Simulation summary

According to HSE, Rh₂CuSn intermetallic in Fm3̄m (constrained to the Rh₂CuGe lattice) has a computed band gap of 0.0 eV.

According to HISS, TaNiCu₂ intermetallic in P4/mmm (remark: without LO-TO splitting) has a highest zone-center phonon frequency of 256 cm-1.

According to WC, cesium copper sulfide (CsCuS) in Cmcm has a formation energy of -0.7 eV/atom.

According to HSE, VRhPtZn intermetallic in I4̄m2 has a computed band gap of 0.0 eV.

At the WC level, LaIrZn in P-6m2 shows a density of states within about 0.2 eV of the Fermi level of 0.466 states/eV per atom and a mean Fermi velocity of 4.240 10⁵ m/s.

At the vdW-DF-cx level, MgTaIr2 in I4/mmm shows a volume of 15 Å³/atom.

At the HSE level, Rb₃K₂AgO₂Te in P4̄m2 shows a computed band gap of 2.5 eV.

At the HSEsol level, copper indium gallium telluride (Cu₃InGa₂Te₆) in Cm shows a volume of 28 Å³/atom.

At the HLE16 level, ordered Sr₀.₈Ca₀.₂Te in I4/mmm (remark: doubtful) shows a mean electron effective mass of 0.59 m_e.

According to r²SCAN, Hf₃MoZr₂C₂N₄ in Amm2 has a net magnetic moment of 0.1 μB/atom.

At the DFT-LDA level, BiCuOS in P4/nmm (remark: doubtful: it includes the strain energy of another functional's geometry) shows a formation energy of -0.9 eV/atom.

According to HSE06@PBE, calcite-type GaBO3 in R-3c (+1.6% uniaxial strain along [0001]) has a computed smallest direct gap of 5.914 eV.

According to GGA-PBEsol, TiIr₄Al₅ intermetallic in P4/mmm has a formation energy of -0.8 eV/atom.

At the optB88-vdW level, Ru₂RhAl₃ intermetallic in Cmmm shows a volume of 14 Å³/atom.

At the PET-MAD-S 1.6 (machine-learned potential) level, ordered Hg₀.₂₅Cd₀.₇₅Te in Pmm2 shows a volume of 35 Å³/atom.

At the r2SCAN+D3(BJ)-ATM level, BeZn₂SeTe₂ in P6₃mc (remark: without LO-TO splitting) shows a highest zone-center phonon frequency of 522 cm-1.